Simulation summary

anti-Ruddlesden–Popper Ba4As2O [I4/mmm] by HSE06@PBE → computed band gap 1.3 eV
Ba8Bi4OH2 [I4/mmm] by PBE+D3(BJ) → computed band gap 0.5 eV